{"compound": "amorphous Ga-Zn oxide (Ga:Zn = 1:1)", "system": "O atom (bonded to 3 Ga at 1.83 to 1.92 Å), defect-free, quenched sample 8", "method": "DFT-r2SCAN", "remark": "such values missed their lab check; a learned potential made the glass", "quadrupole coupling C_Q of ¹⁷O [MHz]": 5.15, "field-gradient asymmetry η": 0.05}
{"compound": "substitutional Ga on an Hf site near the amorphous HfO2/amorphous InGaZn4O7 interface", "system": "6.0 Å from interface 2 in a-HfO2, coordinated by 6 O", "method": "DFT-r2SCAN", "remark": "one site in one model; shallow levels aren't counted", "stable charge with the Fermi level at the VBM of amorphous InGaZn4O7 [e]": 1, "stable charge with the Fermi level at the CBM of amorphous InGaZn4O7 [e]": -1}
{"compound": "CH3CH2OH* dissociating to CH3CH2O* + H* on Ru(0001) at 3.1 Me-amd/nm²", "system": "1.59 nm² cell, Me-amd: N,N'-dimethylacetamidinate", "method": "harmonic transition-state theory on rev-vdW-DF2", "remark": "this method missed its lab check on clean surfaces' barriers; any barrier to entering the layer is left out", "log10 of the reaction probability per collision from the gas (300 °C, if the layer doesn't block it)": -5.4}
{"compound": "hydroxylated m-HfO2(-111) with 2.3 terminal and 2.3 bridging OH groups per nm²", "system": "reaction O-Ti(OiPr)3* + H2O → O-Ti(OH)(OiPr)2* + iPrOH (co-reactant's ligand exchange; following O-H* + Ti(OiPr)4 → O-Ti(OiPr)3* + iPrOH; the grafted Ti is bonded to two O of the surface), lateral cell area of 1.31 nm²", "method": "RPBE//r²SCAN+rVV10", "remark": "not checked against measurements", "adsorption energy before reaction (negative if bound) [eV]": -0.57, "reaction energy (from the separated reactants to the separated products) [eV]": -0.41, "reaction energy (from the separated reactants to the adsorbed products, before desorption) [eV]": 0.90, "desorption energy of the gaseous product [eV]": -1.31}
{"compound": "HfF4(100)", "system": "reaction Hf* + 4 F* + 2 iPrOH(g) → Hf vacancy + HfF2(OiPr)2(g) + 2 HF(g) at a top Hf atom (originally bonded to 6 F), 1.52 nm² cell", "method": "r²SCAN+rVV10", "remark": "this method missed its lab check on which materials etch", "overall reaction energy per atom removed [eV]": 4.40}
{"compound": "cubic InP", "space_group": "F-43m, No. 216", "system": "vacancy-hydrogen pair (V_P–H_i), charge +1, spin 1/2, about Cs symmetry, nucleus: P with 4 In at 2.54 to 2.56 Å, 2.56 Å from the atom with the most spin, mean of 2 alike", "method": "PBEsol on HSE06 geometries", "remark": "this charge is never the stable one; the isotropic part lacks core polarization; in a test radical the isotropic part was over 25% off the all-electron value", "isotropic ³¹P hyperfine coupling a [MHz]": 113, "axial ³¹P hyperfine coupling b (A∥ = a + 2b) [MHz]": 21.3}
{"compound": "titanium silicide TiSi2", "space_group": "Fddd, No. 70", "system": "off-center S on Ti's site, a < b < c", "method": "r²SCAN + defect scattering theory", "remark": "not checked against measurements; only metastable, as the same atoms are lower as a pair", "residual resistivity in the dilute limit (averaged over directions) [μΩ cm per at.%]": 27.4, "residual resistivity in the dilute limit (along a) [μΩ cm per at.%]": 26.6, "residual resistivity in the dilute limit (along c) [μΩ cm per at.%]": 28.7}
{"compound": "added Ag atom in a-LaAlO3", "system": "charge state 0, averaged over the lowest-energy site in each cell", "method": "r²SCAN+rVV10 on r²SCAN geometries", "remark": "not checked against measurements; a learned potential made the glass", "solution energy (against bulk Ag) [eV]": 2.45, "solution energy (against a free Ag atom) [eV]": -0.72}
{"compound": "cluster of 5 Mn atoms on adsorbate-free Si(100) in the p(2×2) buckled-dimer reconstruction", "system": "most stable cluster geometry obtained, surface reaction not included", "method": "DFT-PBEsol", "remark": "the same calculation in r2SCAN+rVV10 missed its lab check; an atom lies within the surface; includes a change of depth between the clusters; the flat form isn't level", "energy to split into adsorbed clusters of 3 and 2 atoms [eV]": 0.73}
{"compound": "Mo(110) with no preadsorbed species", "system": "band of the Si-C stretch of CH3 bonded to Si (one mode per cell) at the reacting site before the step Cl* + SiMe3* → SiMe3Cl (earlier: SiMe3Cl dissociates at its bond to Cl), A_cell = 1.1 nm²", "method": "rev-vdW-DF2", "mean length of the stretching bonds [Å]": 1.906}
{"compound": "hexafluorobutadiene adsorbed on bare hexagonal La2O3(0001)", "system": "intact molecule, surface coverage 0.83 nm^-2", "method": "RPBE-D3//r²SCAN+rVV10", "remark": "not checked against measurements; at best metastable, as a reacted form is lower in r2SCAN+rVV10", "adsorption energy (negative if bound) [eV]": -1.10}
{"compound": "C-type Y2O3", "system": "cobalt dopant on an yttrium site (Co_Y), Y site with 6 O ligands, mean bond length 2.28 Å, net spin moment 3 μB when the charge is +1 and 4 μB when it is 0, metastable geometry at charge +1", "method": "HISS", "remark": "the same atoms are lower as another defect; such values missed their lab check", "vertical emission energy if radiative (electron capture at charge +1) [eV]": 4.28}
{"compound": "neutral Al–N bond hydrolysis in Al(OH)2(H2O)–NHAl(OH)2(H2O) (AlN cluster model) in water", "system": "+3 explicit H2O, pure H2O, hydrolysis", "method": "r²SCAN-D4/SMD//B3LYP-D4", "remark": "this method missed its lab check; includes the metal's uptake of water; the metal may hold too few waters; forms with a further bridge, which can be much lower, were left out", "Gibbs energy of the transition state relative to the separated reactants (Al-N breaks, 25 °C) [kJ/mol]": 32.9, "Gibbs energy of the product complex relative to the separated reactants (25 °C) [kJ/mol]": -65.2}
{"compound": "amorphous In-Ga-Zn oxide (In:Ga:Zn = 2:3:1)", "system": "Ga atom (bonded to 4 O; 3.80 Å from the defect) at an O vacancy (charge 0; the missing O was bonded to 2 In and 2 Ga; nearest metals In at 1.9 Å, Ga at 1.9 Å, Ga at 2.4 Å, In at 2.4 Å and In at 3.6 Å)", "method": "DFT-r2SCAN", "remark": "not checked against measurements; a learned potential made the glass; with the core hole its sign may differ", "initial-state Ga 1s binding-energy shift (relative to its element's mean in the defect-free film) [eV]": 0.28, "initial-state Ga 1s binding-energy shift (relative to the same atom without the defect) [eV]": -0.04}
{"compound": "corundum (Al2O3)", "system": "magnesium-nitrogen pair (Mg_Al–N_O), charge +1, spin 1/2, about C1 symmetry, nucleus: O with 4 Al at 1.84 to 2.01 Å, 2.59 Å from the atom with the most spin", "method": "DD-PBE0 on HSE06 geometries", "isotropic ¹⁷O hyperfine coupling a [MHz]": -12.2, "axial ¹⁷O hyperfine coupling b (A∥ = a + 2b) [MHz]": -6.40, "quadrupole coupling eQVzz/h of ¹⁷O [MHz]": 2.31, "net spin on the atom (in its Voronoi cell) [electrons]": 0.034}
{"compound": "gaseous Si(NMe2)3", "system": "name: tris(dimethylamido)silicon", "method": "G0W0@ωB97X-D3(BJ)//ωB97X-D3(BJ)", "remark": "not checked against measurements", "binding energy of occupied level 1 (counted from the highest, with levels of like energy grouped) [eV]": 6.5, "binding energy of occupied level 2 (counted from the highest, with levels of like energy grouped) [eV]": 8.4, "binding energy of occupied level 3 (counted from the highest, with levels of like energy grouped) [eV]": 8.6, "binding energy of occupied level 4 (counted from the highest, with levels of like energy grouped) [eV]": 8.8, "binding energy of occupied level 5 (counted from the highest, with levels of like energy grouped) [eV]": 9.5, "binding energy of occupied level 6 (counted from the highest, with levels of like energy grouped) [eV]": 12.1}
{"compound": "ZrO2/SiO2 on Si(001)", "system": "Zr atom (bonded to 1 H at 1.83 Å and 4 O at 1.97 to 2.18 Å; bonded to the added H; 1.1 Å into the amorphous SiO2 from the SiO2/ZrO2 interface nearest the channel's upper face) at interstitial H (charge -1; 2.7 Å into the amorphous SiO2 from the SiO2/ZrO2 interface nearest the channel's upper face) in a stack", "method": "DFT-HSE06", "remark": "one small model of the interface", "intrinsic-atomic-orbital (IAO) charge of Zr (ground state) [e]": 1.56}
{"compound": "zinc-blende SiGe", "space_group": "F-43m", "system": "Ir on Si's site, an ordered alloy, net spin 0 μB at charge +1 and 1 μB at charge 0", "method": "HISS", "mass-weighted displacement ΔQ between the charge states (+1/0) [amu^½ Å]": 2.46, "largest displacement of an atom between the charge states (+1/0) [Å]": 0.10}
{"compound": "titanium boride TiB2", "space_group": "P6/mmm, No. 191", "system": "cleavage on the (0001) plane, AlB2 structure, interlayer spacing of 1.61 Å at the cleavage plane before separation, one face Ti-terminated and the other B-terminated", "method": "RPBE on rescaled r²SCAN geometries", "remark": "not checked against measurements", "relaxed work of separation (both faces together, in the 1×1 cell) [J/m²]": 7.74, "rigid work of separation (both faces together, unrelaxed) [J/m²]": 7.91, "peak traction (in rigid separation, estimated at r2SCAN's peak opening) [GPa]": 48.7}
{"compound": "Mg on Ga's site with added H near the interface of pseudomorphic Al0.25Ga0.75N on GaN(0001)", "system": "4.0 Å into the Al0.25Ga0.75N from interface 1, the Ga face, (0001), of GaN against Al0.25Ga0.75N", "method": "DFT-HSE06", "remark": "one site in one model; not checked against measurements", "binding energy (positive if bound) relative to interstitial H 5.0 Å into the Al0.25Ga0.75N (Fermi level at the VBM of GaN) [eV]": 0.87, "binding energy (positive if bound) relative to interstitial H 5.0 Å into the Al0.25Ga0.75N (Fermi level at mid-gap of GaN) [eV]": 1.00, "binding energy (positive if bound) relative to interstitial H 5.0 Å into the Al0.25Ga0.75N (Fermi level at the CBM of GaN) [eV]": 0.22}
{"compound": "titanium aluminum nitride Ti2AlN", "space_group": "P63/mmc, No. 194", "system": "scandium dopant on an aluminum site (Sc_Al)", "method": "optB86b-vdW on r²SCAN geometries", "remark": "not checked against measurements", "solution energy (against bulk Sc and bulk Al) [eV]": 1.16}
{"compound": "atomic H adsorbed on Al-terminated Ni2Al3(10-11)", "method": "rev-vdW-DF2", "net Bader charge on the adsorbate [e]": -0.72, "work function change on adsorption (one adsorbate per 1.21 nm²) [eV]": 0.18, "highest harmonic wavenumber of the adsorbate [cm-1]": 1731}
{"compound": "gaseous SnCl2(OH)2", "system": "name: dichlorodihydroxotin", "method": "binary-encounter-Bethe (BEB) theory on G0W0 levels//ωB97X-D3(BJ)", "remark": "this method missed its lab check", "peak total electron-impact ionization cross section [Å²]": 13.5}
{"compound": "Si28B6P4O75 model of BPSG with three B and two P for every 14 Si", "system": "reaction P=O + H2 → P(H)-OH of one molecule with one P=O bond, at one representative 1.45 Å bond, attacked P with P–O bond lengths of 1.45, 1.56, 1.56 and 1.58 Å, double-bonded O bound to 1 P", "method": "r²SCAN+rVV10", "remark": "the glass is a bond-switching model", "zero-point correction to the energy of the molecule beside the bond before it reacts (relative to the free gas and the empty glass) [eV]": 0.16, "zero-point correction to the transition-state energy (relative to the free gas and the empty glass) [eV]": 0.11, "zero-point correction to the reaction energy (from the free gas and the empty glass) [eV]": 0.32}